## PbNi<sub>3</sub>SnS<sub>2</sub> (R-3m, No. 166), Cu<sub>Pb</sub>, 1 out of 4
PBE results
substitution energy E<sub>sub</sub>: 1.07 eV

## GaAlAs2 (C2), Zn substituting for Ga (site 1 of 2), 16.7% Zn
PBE results
length of lattice vector a: 12.87 Å
b lattice parameter: 5.746 Å
lattice parameter c: 8.103 Å
average distance from the dopant site to its 4 nearest neighbors: 2.470 Å
relative change in volume per atom: -0.401 %

## yttrium chloride (C2/m, No. 12), isolated sheet, 2-layer
PBE+D3(BJ) results
remark: doubtful
CBM effective mass: 1.42 mₑ

## Co4AgPd3 (R-3m)
EAM (force field) results
Debye temperature (elastic): 341.9 K

## Cd<sub>5</sub>ZnSe<sub>3</sub>Te<sub>3</sub> (Cm, No. 8)
r²SCAN results
Cd–neighbour distance averaged over the 4 closest atoms: 2.739 Å

## ordered ZnSe<sub>0.5</sub>Te<sub>0.5</sub> (P-4m2, No. 115), Te<sub>Se</sub><sup>0</sup>, vs. pure elements, 32 atoms/cell
PET-MAD-S 1.6 (machine-learned potential) results
energy of formation: 0.52 eV

## ordered Hf<sub>0.5</sub>Zr<sub>0.5</sub>O<sub>2</sub> (P-4m2, No. 115), N<sub>O</sub> (next to 2 Zr), 1 out of 16
PBE results
remark: doubtful
max. atomic spin moment m<sub>s</sub>: 0.430 μB

## (1 0 0) Co<sub>2</sub>ZrSi<sub>2</sub> surface (I4/mmm, No. 139), 3.7 Å slab
PBEsol results
workfunction: 4.71 eV

## HfS2 (P63mc)
LDA results
V/N: 21.0 Å^3/atom

## LiAlO2 (P41212), (001) surface, 4.7 Å film
PBEsol results
VBM depth below vacuum: 6.11 eV

## Ta<sub>4</sub>InTe<sub>4</sub>Se<sub>4</sub> (F-43m, No. 216)
r²SCAN results
V/N: 26.4 Å^3/atom

## LaIrSi3 (I4mm)
r²SCAN results
electronic density of states near the Fermi level (within about 0.2 eV): 0.306 states/eV per atom